Calculated properties

At the r²SCAN+rVV10 level, AgBr4Li3 in No. 31 shows a hole mass (along a) of 1.4 m_e, a hole mass (along c) of 7.5 m_e and a hole mass (along b) of 23 m_e.

At the r²SCAN+rVV10 level, C2H8CaN8O6 in No. 15 shows a hole mass (along b) of 6.4 m_e, a hole mass (at 5° from the normal to the bc plane) of 8.6 m_e and a hole mass (at 5° from c) of 25 m_e.

At the r²SCAN level, Fr2Nb2O7Ra in No. 12 shows a hole mass (along a) of 2.2 m_e and a hole mass (along b) of 2.4 m_e.

According to r²SCAN+U, Ag2FeAlO4 in P-3m1 has a hole mass (in the ab plane) of 2.8 m_e and a hole mass (along c) of 6.6 m_e.

According to r²SCAN+U+rVV10, AmCr2F12 in No. 2 has a hole mass (at 17° from [111]) of 4.6 m_e, a hole mass (at 10° from [11−1]) of 8.6 m_e and a hole mass (at 9° from [1−10]) of 22 m_e.

According to r²SCAN, Ba3GeO5 in R3m has a hole mass (in the ab plane) of 4.8 m_e.

At the r²SCAN level, Ba2F6OOs in No. 9 shows a hole mass (along c) of 1.4 m_e.

According to r²SCAN+rVV10, YAg2Cl5 in C2/c has a hole mass (at 8° from [101]) of 2.2 m_e, a hole mass (at 8° from [10−1]) of 4.4 m_e and a hole mass (along b) of 5.1 m_e.

At the r²SCAN+U+rVV10 level, Br4MnRb2 in No. 139 shows a hole mass (in the ab plane) of 4.2 m_e and a hole mass (along c) of 2.0 m_e.

At the r²SCAN+U+rVV10 level, BrCl2MnRb in No. 166 shows a hole mass (in the ab plane) of 3.1 m_e.

According to r²SCAN, CuAuF6 in R-3 has a hole mass (in the ab plane) of 0.48 m_e and a hole mass (along c) of 1.1 m_e.

At the r²SCAN+rVV10 level, C5H7N9 in No. 7 shows a hole mass (along b) of 6.8 m_e, a hole mass (at 4° from c) of 9.2 m_e and a hole mass (at 4° from the normal to the bc plane) of 48 m_e.

According to r²SCAN+rVV10, InS in No. 71 has a hole mass (along b) of 0.19 m_e, a hole mass (along a) of 1.9 m_e and a hole mass (along c) of 3.4 m_e.

At the r²SCAN+rVV10 level, C2H4N3O4PZn in Pca21 shows a hole mass (along a) of 5.9 m_e, a hole mass (along b) of 7.9 m_e and a hole mass (along c) of 9.2 m_e.

At the r²SCAN+rVV10 level, PtS4Ti in No. 10 shows a hole mass (at 8° from [10−1]) of 0.91 m_e, a hole mass (along b) of 1.3 m_e and a hole mass (at 9° from [101]) of 1.4 m_e.

At the r²SCAN+rVV10 level, Mg4MnTe5 in No. 82 shows a hole mass (in the ab plane) of 2.0 m_e and a hole mass (along c) of 1.3 m_e.

At the r²SCAN level, Ca2O3Zn in No. 71 shows a hole mass (along b) of 0.90 m_e, a hole mass (along a) of 2.2 m_e and a hole mass (along c) of 5.2 m_e.

At the r²SCAN level, Cu2F6In in No. 58 shows a hole mass (along c) of 5.6 m_e, a hole mass (along a) of 16 m_e and a hole mass (along b) of 47 m_e.

At the r²SCAN level, AsCuO2 in No. 5 shows a hole mass (at 6° from the normal to the bc plane) of 0.57 m_e, a hole mass (along b) of 1.9 m_e and a hole mass (at 6° from c) of 7.8 m_e.

At the r²SCAN level, CaO4Ru in No. 60 shows a hole mass (along c) of 2.1 m_e, a hole mass (along a) of 12 m_e and a hole mass (along b) of 13 m_e.

According to r²SCAN+rVV10, C15H13ClO4 in P-1 has a hole mass (at 6° from a) of 10 m_e, a hole mass (at 6° from [01−1]) of 34 m_e and a hole mass (at 22° from [011]) of 47 m_e.

According to r²SCAN+rVV10, CdKSe3Y in No. 63 has a hole mass (along a) of 0.79 m_e, a hole mass (along b) of 0.93 m_e and a hole mass (along c) of 2.4 m_e.

At the r²SCAN level, CdO6Pt3 in No. 65 shows a hole mass (along c) of 0.29 m_e and a hole mass (along b) of 35 m_e.

According to r²SCAN, Au2O4Y in No. 15 has a hole mass (at 3° from c) of 4.8 m_e, a hole mass (along b) of 9.5 m_e and a hole mass (at 3° from the normal to the bc plane) of 16 m_e.